First-principles data

Formula	Symmetry	Functional	Mixing energy relative to InBr3 and AlBr3 in the C2/m structure [meV per atom]
ordered Al0.5In0.5Br3	#5	PET-OMat-S+D3(BJ) (machine-learned potential)	5.434